Relaxed structures from a DFT study of Ti substituting for Ni at the coincidence interface of NiAl(110) with two sheets of graphene

They can include metastable forms and reference structures, such as a clean host or a free molecule. Learned potentials proposed many of the starting structures, and made any amorphous part.

A periodic cell (Al64Ni63Ti), relaxed in r2SCAN+rVV10:
128
Lattice="11.4287 0 0 0 11.4287 0 0 0 11.4287" pbc="T T T"
Ni 2.809 0.002 0
Ni 5.713 0 0.001
Ti 11.427 0 0
Ni 11.424 2.815 -0.001
Ni 2.874 2.876 0
Ni 5.713 2.868 0.001
Ni 8.551 2.876 0.001
Ni 2.866 5.714 0
Ni 5.713 5.715 0.001
Ni 8.56 5.716 0.002
Ni 11.427 5.715 0.001
Ni 0.001 8.615 0.002
Ni 2.874 8.554 0
Ni 5.713 8.562 0.001
Ni 8.552 8.554 0.002
Ni 8.617 11.427 0.001
Al 4.296 1.431 1.431
Al 7.13 1.43 1.431
Al 1.428 4.298 1.431
Al 4.29 4.291 1.432
Al 7.136 4.292 1.433
Al 9.997 4.299 1.432
Al 1.43 7.131 1.432
Al 4.289 7.138 1.433
Al 7.135 7.138 1.433
Al 9.997 7.131 1.432
Al 4.296 9.999 1.431
Al 7.129 9.999 1.432
Al 1.5 1.504 1.501
Al 9.924 1.504 1.504
Al 1.501 9.926 1.504
Al 9.924 9.926 1.504
Ni 11.425 0.002 2.808
Ni 2.873 0.001 2.875
Ni 5.712 0.001 2.869
Ni 8.55 0 2.878
Ni 2.881 2.884 2.883
Ni 5.714 2.862 2.864
Ni 8.544 2.884 2.884
Ni 11.427 2.876 2.877
Ni 2.862 5.713 2.864
Ni 5.713 5.714 2.866
Ni 8.565 5.715 2.864
Ni 11.426 5.715 2.869
Ni 2.882 8.546 2.884
Ni 8.544 8.546 2.884
Ni 5.712 8.566 2.863
Ni 11.427 8.553 2.877
Al 1.428 1.43 4.297
Al 4.289 1.432 4.292
Al 7.136 1.432 4.293
Al 9.997 1.431 4.299
Al 1.43 4.291 4.292
Al 4.292 4.292 4.294
Al 7.135 4.293 4.294
Al 9.995 4.291 4.293
Al 1.431 7.138 4.292
Al 4.291 7.136 4.293
Al 7.134 7.136 4.294
Al 9.995 7.138 4.293
Al 1.428 10 4.298
Al 4.289 9.998 4.292
Al 7.135 9.997 4.292
Al 9.997 9.999 4.298
Ni 2.866 0.001 5.715
Ni 5.713 0.001 5.715
Ni 8.56 0 5.716
Ni 11.427 0 5.715
Ni 2.861 2.862 5.715
Ni 5.713 2.864 5.715
Ni 8.565 2.863 5.716
Ni 11.427 2.867 5.715
Ni 2.863 5.714 5.715
Ni 5.713 5.715 5.715
Ni 8.563 5.716 5.715
Ni 11.427 5.715 5.715
Ni 2.86 8.566 5.714
Ni 5.712 8.566 5.715
Ni 8.564 8.567 5.715
Ni 11.427 8.562 5.715
Al 1.428 1.43 7.132
Al 4.29 1.432 7.138
Al 7.137 1.431 7.138
Al 9.998 1.43 7.133
Al 1.43 4.292 7.137
Al 4.292 4.293 7.136
Al 7.135 4.293 7.137
Al 9.995 4.291 7.138
Al 1.431 7.138 7.137
Al 4.291 7.136 7.136
Al 7.134 7.137 7.136
Al 9.996 7.138 7.138
Al 1.429 9.999 7.131
Al 4.289 9.998 7.137
Al 7.136 9.998 7.138
Al 9.997 10 7.133
Ni 2.882 2.884 8.546
Ni 8.544 2.884 8.546
Ni 2.882 8.546 8.546
Ni 8.544 8.545 8.547
Ni 2.875 0.001 8.553
Ni 5.713 0 8.561
Ni 8.553 0 8.555
Ni -0.001 2.877 8.554
Ni 5.714 2.863 8.567
Ni -0.001 5.715 8.561
Ni 2.861 5.714 8.566
Ni 5.713 5.715 8.565
Ni 8.564 5.716 8.566
Ni -0.001 8.553 8.553
Ni 5.712 8.567 8.566
Ni 0 11.427 8.622
Al 1.502 1.504 9.927
Al 9.925 1.504 9.927
Al 1.502 9.926 9.926
Al 9.925 9.925 9.928
Al 4.297 1.431 9.998
Al 7.13 1.43 9.999
Al 1.429 4.298 9.999
Al 4.291 4.292 9.997
Al 7.136 4.292 9.997
Al 9.996 4.299 9.998
Al 1.429 7.131 9.998
Al 4.29 7.137 9.997
Al 7.136 7.138 9.998
Al 9.997 7.132 9.999
Al 4.296 9.999 9.999
Al 7.13 9.999 9.999

A periodic cell (Al64Ni63Ti, net moment 1.4 μB), relaxed in r2SCAN+rVV10:
128
Lattice="11.4287 0 0 0 11.4287 0 0 0 11.4287" pbc="T T T"
Ni 2.826 0.002 0.001
Ni 5.713 0 0.001
Ni 8.599 -0.001 0.001
Ti 11.427 0 0.001
Ni 11.425 2.831 0
Ni 2.874 2.876 0
Ni 5.713 2.869 0.001
Ni 8.551 2.876 0.001
Ni 2.867 5.714 0
Ni 5.713 5.715 0.001
Ni 8.559 5.715 0.002
Ni 11.427 5.715 0.001
Ni 0.001 8.598 0.002
Ni 2.874 8.554 0
Ni 5.713 8.561 0.001
Ni 8.552 8.554 0.002
Al 4.296 1.432 1.433
Al 7.129 1.431 1.433
Al 1.43 4.298 1.432
Al 4.29 4.291 1.433
Al 7.136 4.292 1.433
Al 9.996 4.299 1.433
Al 1.431 7.131 1.433
Al 4.29 7.138 1.433
Al 7.135 7.138 1.433
Al 9.996 7.131 1.433
Al 4.296 9.998 1.432
Al 7.129 9.998 1.433
Al 1.498 1.502 1.499
Al 9.927 1.5 1.501
Al 1.498 9.928 1.501
Al 9.928 9.929 1.5
Ni 11.426 0.002 2.825
Ni 2.873 0.001 2.875
Ni 5.712 0.001 2.87
Ni 8.551 0 2.877
Ni 2.88 2.884 2.883
Ni 5.714 2.863 2.864
Ni 8.545 2.883 2.883
Ni 11.427 2.876 2.877
Ni 2.862 5.713 2.864
Ni 5.713 5.714 2.865
Ni 8.565 5.715 2.864
Ni 11.426 5.715 2.87
Ni 2.881 8.547 2.883
Ni 8.545 8.547 2.883
Ni 5.712 8.566 2.864
Ni 11.426 8.553 2.877
Al 1.43 1.431 4.298
Al 4.289 1.432 4.292
Al 7.136 1.432 4.293
Al 9.996 1.432 4.299
Al 1.43 4.291 4.293
Al 4.292 4.293 4.294
Al 7.135 4.293 4.294
Al 9.995 4.292 4.293
Al 1.431 7.138 4.292
Al 4.291 7.137 4.294
Al 7.134 7.136 4.293
Al 9.995 7.138 4.293
Al 1.429 9.998 4.298
Al 4.289 9.998 4.292
Al 7.136 9.997 4.292
Al 9.996 9.998 4.298
Ni 2.867 0.001 5.715
Ni 5.713 0.001 5.715
Ni 8.559 0 5.715
Ni 11.427 0.001 5.715
Ni 2.862 2.862 5.715
Ni 5.714 2.863 5.715
Ni 8.565 2.863 5.716
Ni 11.427 2.868 5.715
Ni 2.862 5.714 5.715
Ni 5.713 5.715 5.715
Ni 8.563 5.716 5.715
Ni 11.427 5.715 5.715
Ni 2.861 8.566 5.714
Ni 5.712 8.566 5.715
Ni 8.564 8.567 5.715
Ni 11.427 8.561 5.715
Al 1.43 1.431 7.132
Al 4.29 1.433 7.138
Al 7.137 1.432 7.138
Al 9.996 1.431 7.132
Al 1.431 4.292 7.138
Al 4.292 4.293 7.137
Al 7.135 4.293 7.136
Al 9.995 4.291 7.138
Al 1.431 7.138 7.137
Al 4.291 7.136 7.136
Al 7.134 7.137 7.136
Al 9.995 7.138 7.138
Al 1.43 9.998 7.131
Al 4.289 9.997 7.138
Al 7.136 9.997 7.138
Al 9.996 9.998 7.132
Ni 2.881 2.883 8.547
Ni 8.545 2.883 8.547
Ni 2.881 8.547 8.547
Ni 8.545 8.546 8.547
Ni -0.001 -0.001 8.604
Ni 2.875 0.001 8.553
Ni 5.713 0 8.56
Ni 8.553 0 8.555
Ni -0.001 2.876 8.553
Ni 5.714 2.863 8.567
Ni -0.001 5.715 8.56
Ni 2.861 5.714 8.566
Ni 5.713 5.715 8.565
Ni 8.564 5.716 8.566
Ni -0.001 8.553 8.553
Ni 5.712 8.567 8.566
Al 1.498 1.5 9.93
Al 9.928 1.501 9.93
Al 1.498 9.929 9.93
Al 9.928 9.928 9.931
Al 4.297 1.432 9.998
Al 7.13 1.431 9.998
Al 1.43 4.298 9.998
Al 4.29 4.292 9.997
Al 7.136 4.292 9.997
Al 9.995 4.299 9.997
Al 1.43 7.131 9.997
Al 4.29 7.137 9.997
Al 7.136 7.138 9.997
Al 9.996 7.131 9.998
Al 4.296 9.998 9.998
Al 7.13 9.998 9.998

A periodic cell (Al54C80Ni53Ti), relaxed in r2SCAN+rVV10 with the first 58 atoms held:
188
Lattice="8.5725 0 0 0 12.1234 0 -4.1205 0 20.717" pbc="T T T"
C -2.242 1.199 15.523
C -0.816 1.199 15.523
C 2.044 1.199 15.521
C 3.47 1.199 15.521
C -2.959 2.412 15.52
C -0.099 2.412 15.523
C 1.327 2.412 15.523
C 4.187 2.412 15.52
C -2.242 3.624 15.518
C -0.817 3.624 15.521
C 2.045 3.624 15.52
C 3.47 3.624 15.517
C -2.959 4.836 15.518
C -0.098 4.836 15.52
C 1.327 4.836 15.518
C 4.188 4.836 15.517
C -2.242 6.049 15.521
C -0.816 6.049 15.519
C 2.044 6.049 15.517
C 3.47 6.049 15.518
C -2.959 7.262 15.518
C -0.098 7.261 15.52
C 1.327 7.261 15.518
C 4.188 7.262 15.517
C -2.242 8.473 15.518
C -0.817 8.473 15.521
C 2.045 8.473 15.52
C 3.47 8.473 15.517
C -2.959 9.685 15.52
C -0.099 9.686 15.523
C 1.327 9.686 15.523
C 4.187 9.686 15.52
C -2.242 10.898 15.523
C -0.816 10.898 15.523
C 2.044 10.899 15.521
C 3.47 10.899 15.521
C -2.96 12.11 15.522
C -0.098 12.11 15.523
C 1.327 12.11 15.521
C 4.188 12.11 15.52
Al -2.02 2.006 19.077
Al 0.838 2.009 19.075
Al 3.696 2.007 19.075
Al -2.019 6.049 19.073
Al 0.839 6.049 19.079
Al 3.695 6.049 19.073
Al -2.02 10.091 19.077
Al 0.838 10.088 19.075
Al 3.696 10.09 19.075
Ni -3.449 4.03 19.255
Ni -0.593 4.028 19.253
Ni 2.267 4.027 19.254
Ni -3.449 8.068 19.255
Ni -0.593 8.07 19.253
Ni 2.267 8.07 19.254
Ni -3.45 12.11 19.255
Ni -0.588 12.11 19.254
Ni 2.263 12.11 19.255
Al 2.1 12.111 0.448
Al 4.956 12.111 0.449
Al 7.815 12.111 0.448
Ni 0.672 2.007 0.472
Ni 3.528 2.008 0.472
Ni 6.386 2.007 0.474
Al 2.1 4.033 0.461
Al 4.957 4.033 0.459
Al 7.815 4.032 0.46
Ni 0.671 6.049 0.503
Ni 3.528 6.049 0.503
Ni 6.387 6.049 0.501
Al 2.1 8.065 0.461
Al 4.957 8.066 0.459
Al 7.815 8.066 0.46
Ni 0.672 10.091 0.472
Ni 3.528 10.091 0.472
Ni 6.386 10.091 0.474
Al 2.099 2.015 2.482
Al 4.955 2.013 2.48
Al 7.816 2.013 2.479
Ni 0.669 4.034 2.486
Ni 3.529 4.035 2.487
Ni 6.385 4.028 2.484
Al 7.809 6.05 2.533
Al 2.099 6.05 2.534
Al 4.962 6.05 2.532
Ni 0.669 8.066 2.487
Ni 3.529 8.066 2.486
Ni 6.385 8.072 2.484
Al 2.099 10.085 2.482
Al 4.955 10.088 2.479
Al 7.816 10.088 2.48
Ni 0.671 12.111 2.46
Ni 3.527 12.112 2.461
Ni 6.386 12.112 2.463
Ni 0.666 2.008 4.502
Ni 3.53 2.007 4.502
Ni 6.385 2.002 4.496
Al -0.763 4.034 4.524
Al 2.098 4.039 4.522
Al 4.959 4.034 4.524
Al -0.763 8.068 4.524
Al 2.098 8.063 4.522
Al 4.959 8.068 4.524
Ni 0.666 10.094 4.502
Ni 3.53 10.095 4.502
Ni 6.385 10.101 4.496
Al -0.756 12.113 4.488
Al 2.098 12.113 4.484
Al 4.953 12.113 4.488
Ni 0.652 6.051 4.599
Ni 3.545 6.051 4.599
Ni 6.384 6.051 4.62
Al -0.76 2.008 6.522
Al 2.097 2.018 6.507
Al 4.956 2.007 6.523
Ni 0.658 4.043 6.535
Ni 3.538 4.043 6.535
Ni 6.384 4.027 6.531
Ni 0.658 8.06 6.536
Ni 3.538 8.061 6.534
Ni 6.384 8.076 6.531
Al -0.76 10.096 6.522
Al 2.097 10.085 6.507
Al 4.955 10.096 6.522
Ni 0.675 12.114 6.493
Ni 3.52 12.113 6.493
Ni 6.384 12.113 6.482
Al 2.098 6.052 6.609
Al -0.799 6.052 6.7
Al 4.995 6.052 6.701
Ni 0.689 1.99 8.425
Ni 3.504 1.988 8.424
Ni 6.384 1.99 8.437
Ni 0.69 10.114 8.425
Ni 3.503 10.115 8.424
Ni 6.384 10.114 8.437
Al -0.736 3.97 8.639
Al 2.097 4.011 8.635
Al 4.929 3.967 8.637
Ni 0.68 6.053 8.575
Ni 3.516 6.051 8.576
Al -0.737 8.134 8.638
Al 2.098 8.092 8.635
Al 4.928 8.138 8.637
Al -0.759 12.114 8.608
Al 2.097 12.114 8.626
Al 4.954 12.113 8.608
Ti 6.374 6.053 9.773
C -1.493 4.838 11.886
C 5.645 4.838 11.886
C -0.774 6.058 11.889
C 0.654 6.058 11.944
C 3.498 6.058 11.943
C 4.926 6.058 11.886
C -1.493 7.278 11.884
C 5.645 7.278 11.884
C -0.774 3.621 12.014
C 4.926 3.622 12.014
C 1.365 4.845 12.001
C 2.787 4.845 12
C 1.365 7.272 12
C 2.787 7.272 11.999
C -0.773 8.495 12.012
C 4.926 8.495 12.012
C -1.496 2.419 12.11
C 1.364 2.419 12.148
C 2.788 2.42 12.148
C 5.648 2.419 12.11
C 0.645 3.629 12.058
C 3.507 3.629 12.058
C 0.645 8.488 12.057
C 3.507 8.488 12.056
C -1.496 9.698 12.108
C 1.364 9.697 12.147
C 2.788 9.697 12.146
C 5.648 9.698 12.109
C -0.779 1.209 12.189
C 0.646 1.21 12.194
C 3.506 1.21 12.194
C 4.931 1.21 12.188
C -0.779 10.907 12.188
C 0.646 10.907 12.194
C 3.506 10.907 12.194
C 4.931 10.907 12.187
C -1.498 12.12 12.21
C 1.364 12.12 12.215
C 2.788 12.12 12.214
C 5.65 12.12 12.21

A periodic cell (Al54C80Ni53Ti), relaxed in r2SCAN+rVV10 with the first 58 atoms held:
188
Lattice="8.5725 0 0 0 12.1234 0 -4.1205 0 20.717" pbc="T T T"
C -2.242 1.199 15.523
C -0.816 1.199 15.523
C 2.044 1.199 15.521
C 3.47 1.199 15.521
C -2.959 2.412 15.52
C -0.099 2.412 15.523
C 1.327 2.412 15.523
C 4.187 2.412 15.52
C -2.242 3.624 15.518
C -0.817 3.624 15.521
C 2.045 3.624 15.52
C 3.47 3.624 15.517
C -2.959 4.836 15.518
C -0.098 4.836 15.52
C 1.327 4.836 15.518
C 4.188 4.836 15.517
C -2.242 6.049 15.521
C -0.816 6.049 15.519
C 2.044 6.049 15.517
C 3.47 6.049 15.518
C -2.959 7.262 15.518
C -0.098 7.261 15.52
C 1.327 7.261 15.518
C 4.188 7.262 15.517
C -2.242 8.473 15.518
C -0.817 8.473 15.521
C 2.045 8.473 15.52
C 3.47 8.473 15.517
C -2.959 9.685 15.52
C -0.099 9.686 15.523
C 1.327 9.686 15.523
C 4.187 9.686 15.52
C -2.242 10.898 15.523
C -0.816 10.898 15.523
C 2.044 10.899 15.521
C 3.47 10.899 15.521
C -2.96 12.11 15.522
C -0.098 12.11 15.523
C 1.327 12.11 15.521
C 4.188 12.11 15.52
Al -2.02 2.006 19.077
Al 0.838 2.009 19.075
Al 3.696 2.007 19.075
Al -2.019 6.049 19.073
Al 0.839 6.049 19.079
Al 3.695 6.049 19.073
Al -2.02 10.091 19.077
Al 0.838 10.088 19.075
Al 3.696 10.09 19.075
Ni -3.449 4.03 19.255
Ni -0.593 4.028 19.253
Ni 2.267 4.027 19.254
Ni -3.449 8.068 19.255
Ni -0.593 8.07 19.253
Ni 2.267 8.07 19.254
Ni -3.45 12.11 19.255
Ni -0.588 12.11 19.254
Ni 2.263 12.11 19.255
Al 2.097 4.038 0.447
Al 4.953 4.039 0.446
Al 7.812 4.038 0.446
Ni 0.668 2.017 0.47
Ni 3.525 2.017 0.47
Ni 6.382 2.018 0.472
Ni 0.669 6.058 0.47
Ni 3.523 6.058 0.471
Ni 6.383 6.057 0.473
Al 2.097 8.085 0.46
Al 4.953 8.083 0.458
Al 7.812 8.083 0.459
Ni 0.667 10.1 0.502
Ni 3.526 10.1 0.502
Ni 6.382 10.099 0.5
Al 2.097 12.116 0.459
Al 4.954 12.117 0.46
Al 7.811 12.117 0.459
Ni 0.662 0.005 2.483
Ni 3.523 0.005 2.484
Ni 6.379 0.011 2.483
Al 2.092 2.025 2.478
Al 4.949 2.028 2.477
Al 7.809 2.028 2.477
Ni 0.665 4.051 2.458
Ni 3.521 4.052 2.458
Ni 6.379 4.054 2.46
Al 2.092 6.079 2.481
Al 4.947 6.077 2.477
Al 7.811 6.076 2.477
Ni 0.663 8.098 2.485
Ni 3.523 8.097 2.486
Ni 6.379 8.09 2.482
Al 2.093 10.114 2.532
Al 4.955 10.114 2.53
Al 7.802 10.114 2.53
Al -0.773 0.024 4.52
Al 2.088 0.019 4.516
Al 4.95 0.025 4.52
Ni 0.656 2.051 4.495
Ni 3.521 2.053 4.496
Ni 6.376 2.058 4.493
Al -0.766 4.069 4.484
Al 2.088 4.069 4.481
Al 4.944 4.069 4.484
Ni 0.657 6.089 4.5
Ni 3.519 6.088 4.501
Ni 6.375 6.082 4.492
Al -0.772 8.114 4.521
Al 2.088 8.12 4.521
Al 4.949 8.114 4.521
Ni 0.642 10.132 4.595
Ni 3.536 10.133 4.596
Ni 6.374 10.132 4.616
Ni 0.647 0.028 6.528
Ni 3.521 0.031 6.524
Ni 6.371 0.044 6.53
Al -0.771 2.064 6.516
Al 2.083 2.054 6.497
Al 4.942 2.066 6.516
Ni 0.662 4.084 6.488
Ni 3.507 4.084 6.489
Ni 6.373 4.082 6.477
Al -0.773 6.1 6.52
Al 2.083 6.111 6.508
Al 4.944 6.098 6.52
Ni 0.642 8.136 6.535
Ni 3.526 8.134 6.532
Ni 6.371 8.118 6.526
Al 2.085 10.142 6.604
Al -0.813 10.144 6.694
Al 4.981 10.145 6.697
Ni 0.678 2.091 8.418
Ni 3.482 2.096 8.413
Ni 6.372 2.09 8.429
Ni 0.669 6.093 8.425
Ni 3.492 6.087 8.422
Ni 6.372 6.089 8.434
Al -0.748 0.112 8.627
Al 2.081 0.068 8.627
Al 4.901 0.128 8.621
Al -0.773 4.088 8.603
Al 2.08 4.094 8.621
Al 4.941 4.088 8.601
Al -0.762 8.08 8.641
Al 2.081 8.11 8.631
Al 4.915 8.066 8.634
Ni 0.665 10.152 8.568
Ni 3.5 10.152 8.571
Ti 6.316 10.191 9.756
C 5.528 11.49 11.848
C -1.61 9.051 11.878
C 5.528 9.05 11.871
C -0.891 10.271 11.873
C 0.537 10.271 11.927
C 3.381 10.271 11.918
C 4.809 10.27 11.859
C -1.61 11.49 11.856
C -0.892 0.584 11.979
C 0.526 0.578 12.025
C 3.389 0.578 12.019
C 4.808 0.584 11.974
C -0.892 7.834 12.008
C 3.389 7.842 12.045
C 4.807 7.835 12.001
C 1.247 9.058 11.989
C 2.669 9.058 11.984
C 1.247 11.485 11.973
C 2.669 11.485 11.967
C -1.615 1.787 12.072
C 1.244 1.787 12.112
C 2.669 1.787 12.112
C 5.529 1.787 12.071
C -1.615 6.632 12.1
C 1.245 6.633 12.134
C 2.669 6.633 12.133
C 5.529 6.632 12.099
C 0.527 7.843 12.05
C -0.899 2.997 12.155
C 0.526 2.997 12.163
C 3.386 2.997 12.162
C 4.812 2.997 12.155
C -1.618 4.21 12.185
C 1.244 4.21 12.188
C 2.668 4.21 12.187
C 5.53 4.21 12.184
C -0.899 5.422 12.171
C 0.526 5.423 12.175
C 3.386 5.423 12.174
C 4.811 5.423 12.17

A periodic cell (Al54C80Ni53Ti), relaxed in r2SCAN+rVV10 with the first 58 atoms held:
188
Lattice="8.5725 0 0 0 12.1234 0 -4.1205 0 20.717" pbc="T T T"
C -2.242 1.199 15.523
C -0.816 1.199 15.523
C 2.044 1.199 15.521
C 3.47 1.199 15.521
C -2.959 2.412 15.52
C -0.099 2.412 15.523
C 1.327 2.412 15.523
C 4.187 2.412 15.52
C -2.242 3.624 15.518
C -0.817 3.624 15.521
C 2.045 3.624 15.52
C 3.47 3.624 15.517
C -2.959 4.836 15.518
C -0.098 4.836 15.52
C 1.327 4.836 15.518
C 4.188 4.836 15.517
C -2.242 6.049 15.521
C -0.816 6.049 15.519
C 2.044 6.049 15.517
C 3.47 6.049 15.518
C -2.959 7.262 15.518
C -0.098 7.261 15.52
C 1.327 7.261 15.518
C 4.188 7.262 15.517
C -2.242 8.473 15.518
C -0.817 8.473 15.521
C 2.045 8.473 15.52
C 3.47 8.473 15.517
C -2.959 9.685 15.52
C -0.099 9.686 15.523
C 1.327 9.686 15.523
C 4.187 9.686 15.52
C -2.242 10.898 15.523
C -0.816 10.898 15.523
C 2.044 10.899 15.521
C 3.47 10.899 15.521
C -2.96 12.11 15.522
C -0.098 12.11 15.523
C 1.327 12.11 15.521
C 4.188 12.11 15.52
Al -2.02 2.006 19.077
Al 0.838 2.009 19.075
Al 3.696 2.007 19.075
Al -2.019 6.049 19.073
Al 0.839 6.049 19.079
Al 3.695 6.049 19.073
Al -2.02 10.091 19.077
Al 0.838 10.088 19.075
Al 3.696 10.09 19.075
Ni -3.449 4.03 19.255
Ni -0.593 4.028 19.253
Ni 2.267 4.027 19.254
Ni -3.449 8.068 19.255
Ni -0.593 8.07 19.253
Ni 2.267 8.07 19.254
Ni -3.45 12.11 19.255
Ni -0.588 12.11 19.254
Ni 2.263 12.11 19.255
Al 2.102 4.016 0.447
Al 4.959 4.017 0.447
Al 7.815 4.016 0.447
Ni 0.672 1.997 0.473
Ni 3.532 1.997 0.472
Ni 6.386 1.997 0.471
Ni 0.673 6.036 0.471
Ni 3.53 6.038 0.47
Ni 6.388 6.038 0.47
Al 2.101 8.061 0.459
Al 4.958 8.062 0.459
Al 7.816 8.061 0.459
Ni 0.672 10.079 0.501
Ni 3.53 10.078 0.502
Ni 6.388 10.078 0.502
Al 2.103 12.095 0.459
Al 4.958 12.093 0.461
Al 7.815 12.094 0.459
Al 2.105 1.976 2.478
Al 4.96 1.973 2.482
Al 7.814 1.976 2.478
Ni 0.673 3.998 2.46
Ni 3.532 4.001 2.458
Ni 6.387 4.001 2.458
Al 2.103 6.024 2.477
Al 4.96 6.027 2.478
Al 7.816 6.024 2.477
Ni 0.673 8.041 2.483
Ni 3.529 8.047 2.483
Ni 6.39 8.047 2.483
Al 2.097 10.061 2.531
Al 4.96 10.061 2.533
Al 7.822 10.062 2.531
Ni 0.673 12.085 2.483
Ni 3.53 12.078 2.487
Ni 6.389 12.078 2.486
Ni 0.674 1.967 4.493
Ni 3.529 1.961 4.502
Ni 6.392 1.961 4.502
Al -0.758 3.98 4.484
Al 2.105 3.98 4.485
Al 4.96 3.98 4.481
Ni 0.674 5.991 4.493
Ni 3.527 5.997 4.495
Ni 6.393 5.997 4.495
Al -0.75 8.025 4.521
Al 2.099 8.025 4.521
Al 4.96 8.03 4.516
Al -0.751 12.059 4.522
Al 2.099 12.059 4.522
Al 4.96 12.053 4.523
Ni 0.674 10.04 4.617
Ni 3.513 10.04 4.597
Ni 6.407 10.04 4.596
Al -0.753 1.948 6.521
Al 2.102 1.948 6.521
Al 4.961 1.937 6.509
Ni 0.674 3.965 6.478
Ni 3.538 3.963 6.489
Ni 6.384 3.963 6.489
Al -0.755 5.983 6.516
Al 2.104 5.983 6.516
Al 4.961 5.993 6.497
Ni 0.675 8.004 6.531
Ni 3.524 8.018 6.526
Ni 6.398 8.018 6.527
Ni 3.519 12.035 6.536
Ni 6.403 12.035 6.536
Ni 0.675 12.052 6.527
Al 4.961 10.029 6.606
Al -0.715 10.026 6.697
Al 2.064 10.026 6.698
Ni 0.675 1.957 8.436
Ni 3.549 1.956 8.425
Ni 6.374 1.955 8.425
Ni 0.675 5.956 8.43
Ni 3.561 5.952 8.415
Ni 6.362 5.952 8.415
Al -0.754 3.958 8.603
Al 2.104 3.958 8.603
Al 4.962 3.951 8.621
Al -0.787 7.926 8.624
Al 2.14 7.924 8.623
Al 4.961 7.978 8.627
Ni 3.545 10.018 8.572
Ni 6.378 10.017 8.571
Al -0.771 12.094 8.642
Al 2.123 12.096 8.64
Al 4.962 12.06 8.633
Ti 0.684 9.97 9.758
C -0.02 8.656 11.855
C 1.414 8.656 11.854
C -2.167 9.875 11.928
C -0.739 9.876 11.872
C 2.133 9.876 11.87
C 3.561 9.875 11.926
C -0.02 11.095 11.883
C 1.414 11.095 11.881
C -0.74 0.188 12.013
C 2.134 0.188 12.012
C -2.158 7.444 12.023
C -0.739 7.438 11.977
C 2.134 7.438 11.976
C 3.552 7.444 12.021
C 4.272 8.66 11.972
C 5.694 8.66 11.973
C 4.272 11.088 11.993
C 5.694 11.088 11.994
C -2.158 0.18 12.056
C 3.553 0.18 12.055
C -0.017 1.39 12.105
C 1.412 1.391 12.105
C 4.271 1.389 12.139
C 5.696 1.389 12.139
C -0.017 6.235 12.07
C 1.412 6.235 12.069
C 4.271 6.235 12.111
C 5.696 6.235 12.111
C -2.159 2.599 12.178
C -0.734 2.6 12.173
C 2.129 2.6 12.173
C 3.554 2.599 12.177
C -0.015 3.812 12.185
C 1.41 3.813 12.184
C 4.272 3.812 12.188
C 5.696 3.812 12.188
C -2.159 5.025 12.161
C -0.734 5.025 12.153
C 2.129 5.025 12.153
C 3.554 5.025 12.161
